rhombohedral NF3 (trifluoramine) [R3m, #160], (0001) surface by r2SCAN+rVV10 => surface energy 0.08 J/m²
orthorhombic BiLaO2Se [Cmcm, #63], (110) surface by r2SCAN meta-GGA => surface energy 0.72 J/m²
molybdenite (moly disulfide) [P63/mmc, #194], (0001) surface by r2SCAN+D4 => surface energy 0.17 J/m²
triclinic NbTa4Ti3Gd4Ca3NaO28 [P1, #1], (010) surface by r2SCAN meta-GGA => surface energy 0.95 J/m²
monoclinic Mn2U2C3 [C2/m, #12], (001) surface by r2SCAN meta-GGA => surface energy 1.73 J/m²
tetragonal ZnMgS2 [P-4m2, #115], (112) surface by r2SCAN meta-GGA => surface energy 0.60 J/m²
Cs2PbCl2F2 [I4/mmm], (114) surface by r2SCAN+rVV10 => surface energy 0.27 J/m²
LiYCd2Te4 [P-3m1], (0001) surface by r2SCAN+rVV10 => surface energy 0.31 J/m²
α-Cr2Zr, (331) surface, no spin by DFT (PBEsol) => surface energy 3.00 J/m²
cubic IrScLiSb [F-43m, #216], (111) surface by r2SCAN meta-GGA (remark: may be polar) => surface energy 1.24 J/m²
orthorhombic CoLiB4 [Pbam, #55], (021) surface by r2SCAN meta-GGA => surface energy 1.87 J/m²
PbBi2Te4 [C2/c], (100) surface by r2SCAN+rVV10 => surface energy 0.30 J/m²
Tc3N2 [R-3m], (01-12) surface by r2SCAN meta-GGA => surface energy 2.19 J/m²
HfVMo [Imma], (010) surface by r2SCAN meta-GGA => surface energy 2.69 J/m²
monoclinic ZrPbBaPoO6 [C2/c, #15], (100) surface by r2SCAN meta-GGA (remark: perhaps lowered by a distortion) => surface energy 0.63 J/m²
tetragonal Zn2CdGe3As2P4 [I-42d, #122], (001) surface by r2SCAN meta-GGA => surface energy 0.76 J/m²
cubic Pt3O4 (triplatinum tetroxide) [Pm-3n, #223], (110) surface by r2SCAN meta-GGA => surface energy 1.56 J/m²
monoclinic GaInAg2Te2Se2 [Pc, #7], (012) surface by r2SCAN meta-GGA => surface energy 0.30 J/m²
triclinic B4P4H16F4 [P1, #1], (01-1) surface by r2SCAN+rVV10 => surface energy 0.20 J/m²
hexagonal InZr4C3 [P63/mmc, #194], (0001) surface by DFT (PBEsol) => surface energy 1.71 J/m²
trigonal AlGa3As4 [P3m1, #156], (01-16) surface by r2SCAN+rVV10 => surface energy 0.96 J/m²
tetragonal Ga2HgSiSb4 [I-42m, #121], (103) surface by r2SCAN meta-GGA => surface energy 0.53 J/m²
GaAl4N5 [R3m], (11-23) surface by r2SCAN meta-GGA (remark: may be polar) => surface energy 2.90 J/m²
hexagonal BeIr [P-6m2, #187], (10-11) surface by r2SCAN meta-GGA => surface energy 2.80 J/m²